With ωB97X-D3(BJ), we obtain for gaseous MnI(CO)3⁻ (doublet, anion of: tricarbonyliodomanganese) a θ_max(C–Mn–I) of 135 deg.